Simulation summary

Within scalar-relativistic CCSD(T), a pair of neutral Na and Tl atoms in vacuum (lowest electronic state obtained, classical binary collision, repulsive part of the potential only, energy in the centre-of-mass frame) (remark: not checked against measurements) is found to have a diffusion cross section at 100 eV of 3.95 Å².
a pair of neutral As and Kr atoms in vacuum (lowest electronic state obtained, classical binary collision, repulsive part of the potential only, energy in the centre-of-mass frame) was studied in scalar-relativistic MP2 (remark: not checked against measurements), where its diffusion cross section at 100 eV equals 4.44 Å², its diffusion cross section at 300 eV equals 2.66 Å² and its diffusion cross section at 1000 eV equals 1.43 Å².
Within scalar-relativistic CCSD(T), a pair of neutral H and As atoms in vacuum (lowest electronic state obtained, classical binary collision, repulsive part of the potential only, energy in the centre-of-mass frame) (remark: not checked against measurements) is found to have a diffusion cross section at 100 eV of 0.884 Å², a diffusion cross section at 300 eV of 0.382 Å², a diffusion cross section at 1000 eV of 0.135 Å² and a diffusion cross section at 3000 eV of 0.0426 Å².
an isolated pair of neutral He and Ar atoms (lowest electronic state found, classical scattering by the repulsive part of the potential, by centre-of-mass energy) was studied in scalar-relativistic Hartree-Fock (remark: the same calculation in r2SCAN missed its lab check on noble gases' repulsion below 80 eV), where its diffusion cross section at 100 eV equals 1.29 Å², its diffusion cross section at 300 eV equals 0.569 Å², its diffusion cross section at 1000 eV equals 0.191 Å² and its diffusion cross section at 3000 eV equals 0.0553 Å².
a pair of neutral Ti and Ru atoms in vacuum (lowest electronic state obtained, classical binary collision, repulsive part of the potential only, energy in the centre-of-mass frame) was studied in scalar-relativistic LDA (remark: not checked against measurements), where its diffusion cross section at 100 eV equals 3.48 Å², its diffusion cross section at 300 eV equals 2.32 Å², its diffusion cross section at 1000 eV equals 1.33 Å² and its diffusion cross section at 3000 eV equals 0.681 Å².
a pair of neutral B and Ba atoms in vacuum (lowest electronic state obtained, classical binary collision, repulsive part of the potential only, energy in the centre-of-mass frame) was studied in scalar-relativistic Hartree-Fock (remark: not checked against measurements), where its diffusion cross section at 100 eV equals 3.10 Å², its diffusion cross section at 300 eV equals 1.66 Å², its diffusion cross section at 1000 eV equals 0.744 Å² and its diffusion cross section at 3000 eV equals 0.311 Å².
an isolated pair of neutral Rb and La atoms (lowest electronic state found, classical scattering by the repulsive part of the potential, by centre-of-mass energy) was studied in scalar-relativistic MP2 (remark: not checked against measurements), where its diffusion cross section at 100 eV equals 5.98 Å², its diffusion cross section at 300 eV equals 3.59 Å², its diffusion cross section at 1000 eV equals 1.89 Å² and its diffusion cross section at 3000 eV equals 1.00 Å².
Within scalar-relativistic CCSD(T), a pair of neutral He and Sr atoms in vacuum (lowest electronic state obtained, classical binary collision, repulsive part of the potential only, energy in the centre-of-mass frame) (remark: not checked against measurements) is found to have a diffusion cross section at 100 eV of 1.70 Å², a diffusion cross section at 300 eV of 0.810 Å², a diffusion cross section at 1000 eV of 0.299 Å² and a diffusion cross section at 3000 eV of 0.103 Å².
an isolated pair of neutral Hg and Pb atoms (lowest electronic state found, classical scattering by the repulsive part of the potential, by centre-of-mass energy) was studied in scalar-relativistic ωB97M-V (remark: not checked against measurements), where its diffusion cross section at 100 eV equals 6.32 Å², its diffusion cross section at 300 eV equals 4.22 Å², its diffusion cross section at 1000 eV equals 2.48 Å² and its diffusion cross section at 3000 eV equals 1.43 Å².
Within scalar-relativistic CCSD(T), a pair of neutral Cd and Xe atoms in vacuum (lowest electronic state obtained, classical binary collision, repulsive part of the potential only, energy in the centre-of-mass frame) (remark: not checked against measurements) is found to have a diffusion cross section at 100 eV of 5.69 Å² and a diffusion cross section at 300 eV of 3.66 Å².
a pair of neutral Pd and Ba atoms in vacuum (lowest electronic state obtained, classical binary collision, repulsive part of the potential only, energy in the centre-of-mass frame) was studied in scalar-relativistic MP2 (remark: not checked against measurements), where its diffusion cross section at 100 eV equals 5.23 Å² and its diffusion cross section at 300 eV equals 3.51 Å².
Within scalar-relativistic r²SCAN, an isolated pair of neutral H and Cs atoms (lowest electronic state found, classical scattering by the repulsive part of the potential, by centre-of-mass energy) (remark: not checked against measurements) is found to have a diffusion cross section at 100 eV of 1.40 Å², a diffusion cross section at 300 eV of 0.621 Å², a diffusion cross section at 1000 eV of 0.221 Å² and a diffusion cross section at 3000 eV of 0.0715 Å².
an isolated pair of neutral Si and Ar atoms (lowest electronic state found, classical scattering by the repulsive part of the potential, by centre-of-mass energy) was studied in scalar-relativistic LDA (remark: not checked against measurements), where its diffusion cross section at 100 eV equals 3.31 Å², its diffusion cross section at 300 eV equals 1.75 Å², its diffusion cross section at 1000 eV equals 0.761 Å² and its diffusion cross section at 3000 eV equals 0.321 Å².
Within scalar-relativistic Hartree-Fock, a pair of neutral Cl and Ni atoms in vacuum (lowest electronic state obtained, classical binary collision, repulsive part of the potential only, energy in the centre-of-mass frame) (remark: not checked against measurements) is found to have a diffusion cross section at 100 eV of 3.01 Å², a diffusion cross section at 300 eV of 1.78 Å², a diffusion cross section at 1000 eV of 0.948 Å² and a diffusion cross section at 3000 eV of 0.449 Å².
Within scalar-relativistic PBE0, a pair of neutral Mg and Rh atoms in vacuum (lowest electronic state obtained, classical binary collision, repulsive part of the potential only, energy in the centre-of-mass frame) (remark: not checked against measurements) is found to have a diffusion cross section at 100 eV of 3.50 Å², a diffusion cross section at 300 eV of 2.10 Å², a diffusion cross section at 1000 eV of 1.04 Å² and a diffusion cross section at 3000 eV of 0.494 Å².
a pair of neutral Ni and I atoms in vacuum (lowest electronic state obtained, classical binary collision, repulsive part of the potential only, energy in the centre-of-mass frame) was studied in scalar-relativistic ωB97M-V (remark: not checked against measurements), where its diffusion cross section at 100 eV equals 4.33 Å², its diffusion cross section at 300 eV equals 2.79 Å², its diffusion cross section at 1000 eV equals 1.55 Å² and its diffusion cross section at 3000 eV equals 0.818 Å².
Within scalar-relativistic r²SCAN, a pair of neutral O and Cd atoms in vacuum (lowest electronic state obtained, classical binary collision, repulsive part of the potential only, energy in the centre-of-mass frame) (remark: not checked against measurements) is found to have a diffusion cross section at 100 eV of 2.86 Å², a diffusion cross section at 300 eV of 1.69 Å², a diffusion cross section at 1000 eV of 0.856 Å² and a diffusion cross section at 3000 eV of 0.391 Å².
Within scalar-relativistic CCSD(T), a pair of neutral Tc and Cd atoms in vacuum (lowest electronic state obtained, classical binary collision, repulsive part of the potential only, energy in the centre-of-mass frame) (remark: not checked against measurements; a point of its curve is missing) is found to have a diffusion cross section at 100 eV of 5.13 Å², a diffusion cross section at 300 eV of 3.21 Å², a diffusion cross section at 1000 eV of 1.84 Å² and a diffusion cross section at 3000 eV of 1.01 Å².
a pair of neutral Mn and Kr atoms in vacuum (lowest electronic state obtained, classical binary collision, repulsive part of the potential only, energy in the centre-of-mass frame) was studied in scalar-relativistic MP2 (remark: not checked against measurements; less sure, as one determinant describes the pair poorly), where its diffusion cross section at 100 eV equals 3.93 Å², its diffusion cross section at 300 eV equals 2.41 Å², its diffusion cross section at 1000 eV equals 1.28 Å² and its diffusion cross section at 3000 eV equals 0.638 Å².
Within scalar-relativistic PBE0, a pair of neutral P and Ba atoms in vacuum (lowest electronic state obtained, classical binary collision, repulsive part of the potential only, energy in the centre-of-mass frame) (remark: not checked against measurements) is found to have a diffusion cross section at 100 eV of 4.71 Å², a diffusion cross section at 300 eV of 2.75 Å², a diffusion cross section at 1000 eV of 1.33 Å² and a diffusion cross section at 3000 eV of 0.634 Å².
Within scalar-relativistic r²SCAN, a pair of neutral K and Ta atoms in vacuum (lowest electronic state obtained, classical binary collision, repulsive part of the potential only, energy in the centre-of-mass frame) (remark: not checked against measurements) is found to have a diffusion cross section at 100 eV of 4.31 Å², a diffusion cross section at 300 eV of 2.64 Å², a diffusion cross section at 1000 eV of 1.42 Å² and a diffusion cross section at 3000 eV of 0.737 Å².
a pair of neutral H and Sb atoms in vacuum (lowest electronic state obtained, classical binary collision, repulsive part of the potential only, energy in the centre-of-mass frame) was studied in scalar-relativistic PBE0 (remark: not checked against measurements), where its diffusion cross section at 100 eV equals 1.18 Å², its diffusion cross section at 300 eV equals 0.550 Å², its diffusion cross section at 1000 eV equals 0.204 Å² and its diffusion cross section at 3000 eV equals 0.0654 Å².
Within scalar-relativistic ωB97M-V, a neutral Pt atom interacting with a second neutral Pt atom in vacuum (lowest electronic state obtained, classical binary collision, repulsive part of the potential only, energy in the centre-of-mass frame) (remark: not checked against measurements) is found to have a diffusion cross section at 100 eV of 5.57 Å², a diffusion cross section at 300 eV of 3.76 Å², a diffusion cross section at 1000 eV of 2.28 Å² and a diffusion cross section at 3000 eV of 1.34 Å².
an isolated pair of neutral Ar and Br atoms (lowest electronic state found, classical scattering by the repulsive part of the potential, by centre-of-mass energy) was studied in scalar-relativistic LDA (remark: not checked against measurements), where its diffusion cross section at 100 eV equals 4.03 Å², its diffusion cross section at 300 eV equals 2.37 Å², its diffusion cross section at 1000 eV equals 1.14 Å² and its diffusion cross section at 3000 eV equals 0.548 Å².
Within scalar-relativistic MP2, a pair of neutral Al and Ge atoms in vacuum (lowest electronic state obtained, classical binary collision, repulsive part of the potential only, energy in the centre-of-mass frame) (remark: not checked against measurements) is found to have a diffusion cross section at 100 eV of 3.09 Å², a diffusion cross section at 300 eV of 1.80 Å², a diffusion cross section at 1000 eV of 0.905 Å² and a diffusion cross section at 3000 eV of 0.416 Å².
a pair of neutral Sc and Co atoms in vacuum (lowest electronic state obtained, classical binary collision, repulsive part of the potential only, energy in the centre-of-mass frame) was studied in scalar-relativistic LDA (remark: not checked against measurements), where its diffusion cross section at 100 eV equals 2.80 Å², its diffusion cross section at 300 eV equals 1.77 Å², its diffusion cross section at 1000 eV equals 0.988 Å² and its diffusion cross section at 3000 eV equals 0.495 Å².
Within scalar-relativistic Hartree-Fock, a pair of neutral B and Se atoms in vacuum (lowest electronic state obtained, classical binary collision, repulsive part of the potential only, energy in the centre-of-mass frame) (remark: not checked against measurements) is found to have a diffusion cross section at 100 eV of 2.28 Å², a diffusion cross section at 300 eV of 1.20 Å², a diffusion cross section at 1000 eV of 0.535 Å² and a diffusion cross section at 3000 eV of 0.214 Å².
Within scalar-relativistic Hartree-Fock, a pair of neutral Mg and Kr atoms in vacuum (lowest electronic state obtained, classical binary collision, repulsive part of the potential only, energy in the centre-of-mass frame) (remark: not checked against measurements) is found to have a diffusion cross section at 100 eV of 3.65 Å², a diffusion cross section at 300 eV of 1.96 Å², a diffusion cross section at 1000 eV of 0.961 Å² and a diffusion cross section at 3000 eV of 0.434 Å².
a pair of neutral Cl and Mn atoms in vacuum (lowest electronic state obtained, classical binary collision, repulsive part of the potential only, energy in the centre-of-mass frame) was studied in scalar-relativistic MP2 (remark: not checked against measurements; less sure, as one determinant describes the pair poorly), where its diffusion cross section at 100 eV equals 3.04 Å², its diffusion cross section at 300 eV equals 1.81 Å², its diffusion cross section at 1000 eV equals 0.922 Å² and its diffusion cross section at 3000 eV equals 0.428 Å².
Within scalar-relativistic ωB97M-V, an isolated pair of neutral O and In atoms (lowest electronic state found, classical scattering by the repulsive part of the potential, by centre-of-mass energy) (remark: not checked against measurements) is found to have a diffusion cross section at 100 eV of 2.99 Å², a diffusion cross section at 300 eV of 1.75 Å², a diffusion cross section at 1000 eV of 0.874 Å² and a diffusion cross section at 3000 eV of 0.398 Å².
Within scalar-relativistic ωB97M-V, a pair of neutral S and Ir atoms in vacuum (lowest electronic state obtained, classical binary collision, repulsive part of the potential only, energy in the centre-of-mass frame) (remark: not checked against measurements) is found to have a diffusion cross section at 100 eV of 3.94 Å², a diffusion cross section at 300 eV of 2.54 Å², a diffusion cross section at 1000 eV of 1.37 Å² and a diffusion cross section at 3000 eV of 0.704 Å².
a pair of neutral Ti and Tl atoms in vacuum (lowest electronic state obtained, classical binary collision, repulsive part of the potential only, energy in the centre-of-mass frame) was studied in scalar-relativistic r²SCAN (remark: not checked against measurements), where its diffusion cross section at 100 eV equals 4.80 Å², its diffusion cross section at 300 eV equals 2.94 Å², its diffusion cross section at 1000 eV equals 1.61 Å² and its diffusion cross section at 3000 eV equals 0.861 Å².